orthorhombic Hf₅ZrP₂As₂ (space group Amm2, #38) / PET-OMat-S (machine-learned potential) (remark: doubtful: it relaxed to a cell whose proportions differ from the given one's by over 8%) / transverse sound velocity v_t of the polycrystalline aggregate 1.936 km s⁻¹ / Debye temperature (elastic) 240.4 K
rhombohedral GeSi₇ (space group R3̄m, #166), N_Ge defect, under +0.8% of biaxial strain in the (0001) plane ({111} on the underlying cubic axes), 1 in 4 / SCAN+rVV10 / N(E) within ~0.4 eV of E_F 0.420 states/eV per atom
BaNiF6, (11-20) film, about 11 Å thick, with Br for the outermost F / PBEsol / net magnetic moment μ 0.2 μ_B/atom
monoclinic Pb₃Zn₂S₂Te₃ (space group Cm, #8) / PBEsol / formation energy -0.3 eV per atom
trigonal HfZr₂Ru₃ (space group P3̄m1, #164), (101̄0) surface plane, 3.9 Å film / WC / N(E) within ~0.2 eV of E_F 1.017 states/eV per atom
MAX-phase niobium gallium carbide / r2SCAN / N(E) within ~0.2 eV of E_F 0.420 states/eV per atom
triclinic Cs₂Ba₃Cu₂Sb₂S₁₀ (space group P1̄, #2), Br_S defect (site 1 of 5), 1 in 20 / PBEsol (remark: doubtful) / calculated maximum bandgap in the neighbourhood of the Fermi energy 0.432 eV
hexagonal Ca₂Cu₂AsSb (space group P6̄m2, #187), (112̄0) surface plane, 4.3 Å film / HSEsol (remark: doubtful: this k-mesh is coarse for a metal) / conduction band minimum below the vacuum level 2.8 eV
monoclinic Ca₃Zn₂Si₄ (space group C2/m, #12) / r2SCAN+rVV10 / volume 21 Å3/atom
rhombohedral Ta₃W₂Mo₃ (space group R3̄m, #166), Vac_Ta[0] defect, 32-atom cell / PBEsol / N(E) within ~0.4 eV of E_F 0.676 states/eV per atom
tetragonal Mg₅Au₃ (space group I4/mcm, #140), (100) surface plane, 10.6 Å film / PET-OMat-S (machine-learned potential) / E_surf 0.9 J/m2
rhombohedral RuCo₂PtAl₄ (space group R3̄m, #166) / MACE-MPA-0 (machine-learned potential) (remark: without LO-TO splitting) / ω_max(Γ) 320 cm-1
triclinic Ge₂SbS₃ (space group P1̄, #2), Vac_S[0] defect (next to 1 Ge and 2 Sb), 36-atom cell / HISS / N(E) within ~0.4 eV of E_F 0.147 states/eV per atom
InCrO3 (space group R-3), (10-11) surface, 8.6 Å film / r2SCAN / net magnetic moment μ 0.4 μ_B/atom
Mg2Si (space group Pnma) / HSE06 / calculated bandgap 0.0 eV; vs experimental value: Mg2Si (antifluorite, Fm-3m): band gap = 0.77 eV (0 K, indirect)
fluorite-type gold dialuminide, (311) surface plane, 16.3 Å film / LDA / N(E) within ~0.2 eV of E_F 0.410 states/eV per atom